Simulation summary

According to DFT (r2SCAN), L12 ScAl$_3$ has a lowest optical phonon at the zone centre (negative if imaginary) of 242.3 cm⁻¹.
At the GFN1-xTB (tight binding) level, tetragonal ordered InP$_{0.8}$Sb$_{0.2}$ (#82) shows a lowest optical phonon at the zone centre (negative if imaginary) of 41.72 cm⁻¹.
According to DFT (PBEsol), tetragonal ordered HgSe$_{0.8}$Te$_{0.2}$ (#119) has a lowest optical phonon at the zone centre (negative if imaginary) of 14.05 cm⁻¹.
At the DFT (PBEsol) level, trigonal Cs$_3$As$_5$O$_9$ (#157) shows a lowest optical phonon at the zone centre (negative if imaginary) of -28.90 cm⁻¹, a mean electronic relative permittivity of 3.189, a long-wavelength refractive index (mean over directions) of 1.786 and a birefringence (extraordinary less ordinary index) of -0.149.
According to PET-OMAD-S (machine-learned potential), Ga2AlAs2Sb (Imm2) has a lowest optical phonon at the zone centre (negative if imaginary) of 64.20 cm⁻¹.
According to optB88-vdW, tetragonal Li$_3$As (#139) (lattice fixed to that of Li$_3$Sb) has a lowest optical phonon at the zone centre (negative if imaginary) of 80.29 cm⁻¹.
According to PET-OMAD-S (machine-learned potential), orthorhombic In$_2$Ga$_2$P$_3$Sb (#38) has a lowest optical phonon at the zone centre (negative if imaginary) of 40.28 cm⁻¹.
At the DFT (PBE) level, Ge2Si (Fm-3m) (on the lattice of Ni2Si) shows a lowest optical phonon at the zone centre (negative if imaginary) of 283.8 cm⁻¹.
At the SevenNet-l3i5 (machine-learned potential) level, HfO6Pb2Ru (No. 123) shows a lowest optical phonon at the zone centre (negative if imaginary) of -105.5 cm⁻¹.
According to PET-OMat-S (machine-learned potential), hexagonal LaGa$_2$ (#191) (-1.5% biaxial strain parallel to (0001)) has a lowest optical phonon at the zone centre (negative if imaginary) of 54.27 cm⁻¹.
According to DFT (r2SCAN), cubic Li$_2$NiIn (#216) has a lowest optical phonon at the zone centre (negative if imaginary) of 154.1 cm⁻¹.
At the SevenNet-l3i5 (machine-learned potential) level, AlBi3Sc2 (No. 187) shows a lowest optical phonon at the zone centre (negative if imaginary) of 39.24 cm⁻¹.